Simulation summary

## a-SiO2 with 2.1 OSiMe3/nm² and 2.1 OH/nm², C atom (in C4H13HfO4; bonded to 3 H and O; C-O 1.44 Å) of reacted Hf(OMe)4 (turned into C4H13HfO4 (with H from the slab, on O)), areal coverage of 0.69 per square nanometer
r²SCAN+rVV10 results
remark: one small patch, and a learned potential made the glass; the surface is metastable, as it has a lower form; other products may be lower
bond length C-H: 1.09 Å
height above the adsorbate-free surface's top heavy atom: -1.7 Å